Calculated properties

compound & space group & case & functional & remark & substitution energy E_sub [eV] \\
\hline
Al1 Au1 Nb1 & P-6m2, #187 & zinc atom occupying an aluminum lattice site, 1 out of 12 & HSE06 hybrid DFT & doubtful: it includes the strain energy of another functional's geometry & 0.59 \\
Al1 As2 In5 P4 & Pm, #6 & cadmium atom occupying an aluminum lattice site, 1 out of 4 & PBEsol+D3(BJ) & doubtful: it includes the strain energy of another functional's geometry & 1.59 \\
Ag5 Cu3 & Pmm2, #25 & gold atom occupying a silver lattice site (next to 7 Ag and 6 Cu), 1 out of 20 & GGA-PBEsol & - & -0.32 \\
Bi1 La1 Te1 Y1 & R3m, #160 & selenium atom occupying a tellurium lattice site, 1 out of 7 & optB88-vdW & doubtful: it includes the strain energy of another functional's geometry & -0.65 \\
Bi2 S2 Se1 & - & bromine atom occupying a selenium lattice site in a sheet, 1 out of 7 & GGA-PBEsol & - & 0.09 \\
permingeatite (Cu3SbSe4) & - & rhenium atom occupying an antimony lattice site, 1 out of 4 & SevenNet-0 (machine-learned potential) & - & 0.66 \\
Br2 F4 Rb2 Se1 & I4/mmm, #139 & barium atom occupying a rubidium lattice site, 1 out of 8 & mBEEF & doubtful: it includes the strain energy of another functional's geometry & -2.27 \\
Ir3 Ni4 & I4/mmm, #139 & rhodium atom occupying an iridium lattice site (next to 8 Ir and 4 Ni), 1 out of 15 & r2SCAN meta-GGA & - & -0.03 \\
Co5 Ru1 Ta2 & Cmmm, #65 & tungsten atom occupying a tantalum lattice site, 1 out of 8 & OFR2 & doubtful: it includes the strain energy of another functional's geometry & 0.59 \\
Mg3 S7 Se1 Zn5 & P3m1, #156 & aluminum atom occupying a zinc lattice site (site 5 of 5), 1 out of 15 & r2SCAN meta-GGA & - & 1.29 \\
Al1 Ga7 Sb8 & Cm, #8 & tin atom occupying a gallium lattice site (site 5 of 7), 1 out of 21 & PBEsol+D3 & doubtful: it includes the strain energy of another functional's geometry & 0.78 \\
Ba4 O10 Ru3 & Cmce, #64 & bismuth atom occupying a ruthenium lattice site (site 1 of 2), 1 out of 6 & WC & doubtful: it includes the strain energy of another functional's geometry & 1.98 \\
Au3 Fr1 Se2 & P-3m1, #164 & magnesium atom occupying a gold lattice site, 1 out of 18 & PET-MAD-S 1.6+D3(BJ) (machine-learned potential) & - & -1.38 \\
C5 O1 Zr6 & C2/m, #12 & nitrogen atom occupying a carbon lattice site (site 1 of 3), 1 out of 20 & GGA-PBEsol & - & -2.06 \\
wolframite-type ScTaO4 & P2/c & Al substituting for Sc, 1 in 4 & GGA-PBEsol & - & 1.98 \\
Au2 Nb1 & P6/mmm, #191 & cadmium atom occupying a niobium lattice site, 1 out of 9 & OFR2 & doubtful: it includes the strain energy of another functional's geometry & 0.97 \\